DFT results

CsBa$_3$V$_7$RuAs$_8$ [No. 5] by DFT (r2SCAN) → V/N 22.3 Å³ per atom
VB$_2$O$_4$ [No. 4] by r2SCAN+U → D$_{calc}$ 3.90 g/cm^3, energy above the lowest-energy combination of other phases 65 meV per atom
NiZn$_2$Al [No. 10] by DFT (r2SCAN) → enthalpy of formation -0.30 eV per atom
In$_4$WO$_5$ [No. 4] by DFT (r2SCAN) → enthalpy of formation -1.52 eV per atom